First-principles data

| Crystal | Case | Functional | Remark | Result |
|---|---|---|---|---|
| rhombohedral perovskite LaAlO3 | vacancy–fluorine complex (VO–FO), at the lowest point of the migration energy curve | r²SCAN | rough, as the host's stress is far from linear; a rival form or path lies close; the pair may not be bound; not checked against measurements | lowest principal elastic dipole moment at charge +1 and EF = Ev (positive sign: defect expands the lattice) -2.9 eV; median eigenvalue of Pij for q = +1 and EF = Ev (positive = lattice expansion) 0.5 eV; largest elastic dipole eigenvalue at charge +1, Fermi energy at the valence-band maximum (positive if the lattice expands) 1.3 eV |
| aqueous cleavage of the Ge-Ge bond of GeH2-Ge on an edge of a ten-atom cage cut from germanium and capped with H, as on a (100) face (a cluster model of germanium) by HF | with 3 extra water molecules treated explicitly, 1 mol L⁻¹ etchant, direct pathway involving no adduct | PBE0-D3(BJ)/SMD//B3LYP-D4 | this method missed its lab check; ωB97M-V's barriers for Ge and SiGe are far above those from measured etch rates | activation free energy at 25 °C (largest rise from the reactants or any earlier minimum) 167.3 kJ/mol; per-bond log10 TST rate (rate in s⁻¹) for 1 M etchant at T = 25 °C -16.5 |
| saddle point for F migration into the Ir(100) surface | areal density 1.7 F nm⁻², hop between the lowest-energy on-surface site and the lowest-energy site 2.15–4.3 Å beneath the surface | rev-vdW-DF2 | the real surface reconstructs, unlike this one; the saddle leads to a state with a displaced host atom | F–Ir NN distance 2.14 angstrom |
| fluorinated α-Al2O3(1-102), with 8.2 terminal F and 8.2 bridging F per nm² | surface O atom (bonded to 3 Al; 2.5 Å below the adsorbate-free surface's top heavy atom; one of 2 alike) beside reacted HfCl4 (split into Cl3Hf (on F) and Cl (on Al)), coverage 0.82 per nm² | r²SCAN ΔSCF on r²SCAN+rVV10 geometries | its lab check passed, but had no case like this; the surface is metastable, as it has a lower form; other products may be lower | O 1s binding energy (referenced to the vacuum level of the adsorbate-free surface, calibrated to one measured line) 540.37 eV; binding energy offset of the oxygen 1s photoemission peak from the substrate's own peak -0.78 eV; initial-state O 1s chemical shift referenced to the substrate signal -1.15 eV; final-state relaxation term in BE(O 1s) − BE(substrate O 1s) 0.37 eV |
| Re on Zr's site in amorphous Ni50Zr50 | mean over sites | PBEsol on r²SCAN geometries | not checked against measurements; a learned potential made the glass; only 1 site gave a value; sites were chosen for an easy hop of the host's atom | migration barrier into a neighboring Zr vacancy 1.05 eV |
| gas-phase ligand exchange Ta((CH3)3CN)(N(CH3)2)3 + BH3 → TaH((CH3)3CN)(N(CH3)2)2 + BH2N(CH3)2 | - | ωB97M-V//ωB97X-D3(BJ) | not checked against measurements | singlet TS enthalpy at 298 K with respect to the isolated reactants (step 2 of 2) -84.0 kJ/mol |
| ferroelectric LiNbO3 | platinum interstitial (Pt_i) | r²SCAN | - | shortest Pt–O bond length, q = -2 1.95 angstrom |
| amorphous Ga-Zn oxide (Ga:Zn = 1:2) | O atom (bonded to 1 Ga and 2 Zn at 1.83 to 1.95 Å), defect-free, quenched sample 6 | r²SCAN with semicore states | such values missed their lab check; a learned potential made the glass; the sign means little, as η is near 1 | ¹⁷O quadrupolar coupling constant C_Q 4.37 MHz |